Compound	System	Functional	Remark	Eq − ½(E_(q−1) + E_(q+1)) (> 0: charge state q never stable) [eV]
amorphous InGaZnO4 of low density (4.75 g/cm³)	O vacancy (charge +1; the missing O was bonded to 1 In and 2 Ga; nearest metals Ga at 1.9 Å, In at 2.2 Å, Ga at 2.6 Å, Zn at 3.2 Å and Zn at 3.3 Å)	HSE06	not checked against measurements; a learned potential made the glass	0.64
amorphous indium gallium zinc oxide with an atomic ratio of In:Ga:Zn = 1:3:6	O vacancy (charge +1; the missing O was bonded to 1 Ga and 3 Zn; nearest metals Ga at 1.6 Å, Zn at 2.0 Å, Zn at 2.0 Å, Zn at 2.6 Å and Zn at 3.5 Å)	HSE06	not checked against measurements; a learned potential made the glass	1.02
amorphous Ga-Zn oxide (Ga:Zn = 5:1)	O vacancy (charge +1; the missing O was bonded to 2 Ga and 1 Zn; nearest metals Ga at 1.7 Å, Ga at 2.5 Å, Zn at 2.8 Å, Ga at 3.4 Å and Ga at 3.6 Å)	HSE06	not checked against measurements; a learned potential made the glass; it may ionize in a larger cell	0.51
amorphous indium gallium zinc oxide with an atomic ratio of In:Ga:Zn = 1:2:1	O vacancy (charge +1; the missing O was bonded to 2 Ga and 1 Zn; nearest metals Ga at 1.7 Å, Zn at 2.0 Å, Ga at 2.6 Å, Zn at 3.4 Å and Ga at 3.5 Å)	HSE06	not checked against measurements; a learned potential made the glass	0.38
amorphous indium gallium zinc oxide with an atomic ratio of In:Ga:Zn = 2:1:1	O vacancy holding two H (charge +1; as two H on metals; the missing O was bonded to 1 In, 1 Ga and 1 Zn; nearest metals Zn at 1.7 Å, Ga at 2.0 Å, In at 2.3 Å, Ga at 2.8 Å and Zn at 3.6 Å)	HSE06	not checked against measurements; a learned potential made the glass; the structure isn't a minimum in HSE06	2.44
amorphous gallium zinc oxide with an atomic Ga:Zn ratio of 1:2	O vacancy (charge +1; the missing O was bonded to 4 Zn; nearest metals Zn at 1.7 Å, Zn at 2.1 Å, Zn at 2.1 Å, Zn at 2.6 Å and Zn at 3.2 Å)	HSE06	not checked against measurements; a learned potential made the glass	0.51
amorphous gallium zinc oxide with an atomic Ga:Zn ratio of 1:1	O vacancy (charge +1; the missing O was bonded to 2 Ga and 1 Zn; nearest metals Ga at 1.8 Å, Zn at 2.2 Å, Ga at 2.9 Å, Zn at 2.9 Å and Ga at 3.2 Å)	HSE06	not checked against measurements; a learned potential made the glass	0.62
amorphous indium gallium zinc oxide with an atomic ratio of In:Ga:Zn = 5:1:6	O vacancy (charge +1; the missing O was bonded to 1 In, 1 Ga and 1 Zn; nearest metals Zn at 1.7 Å, Ga at 1.9 Å, In at 2.7 Å, Zn at 3.3 Å and Zn at 3.3 Å)	HSE06	not checked against measurements; a learned potential made the glass; it may ionize in a larger cell	0.59
amorphous In-Ga-Zn oxide (In:Ga:Zn = 5:1:3)	O vacancy (charge +1; the missing O was bonded to 2 In, 1 Ga and 1 Zn; nearest metals Ga at 2.1 Å, In at 2.2 Å, In at 2.5 Å, Zn at 2.5 Å and In at 3.5 Å)	HSE06	not checked against measurements; a learned potential made the glass; the structure isn't a minimum in HSE06; it may ionize in a larger cell	0.54
amorphous indium gallium oxide with an atomic In:Ga ratio of 1:5	O vacancy holding one H (charge 0; as H on metal; the missing O was bonded to 3 Ga; nearest metals Ga at 1.7 Å, Ga at 1.8 Å, Ga at 2.2 Å, Ga at 3.4 Å and Ga at 3.5 Å)	HSE06	not checked against measurements; a learned potential made the glass; it may ionize in a larger cell	0.65
amorphous In-Ga-Zn oxide (In:Ga:Zn = 3:1:1)	O vacancy (charge +1; the missing O was bonded to 2 In and 1 Zn; nearest metals In at 1.5 Å, In at 2.5 Å, Zn at 2.7 Å, Ga at 3.2 Å and In at 3.5 Å)	HSE06	not checked against measurements; a learned potential made the glass	0.80
amorphous indium zinc oxide with an atomic In:Zn ratio of 1:5	O vacancy (charge +1; the missing O was bonded to 3 In; nearest metals In at 2.0 Å, In at 2.0 Å, In at 2.2 Å, Zn at 3.2 Å and Zn at 3.2 Å)	HSE06	not checked against measurements; a learned potential made the glass; it may ionize in a larger cell	0.61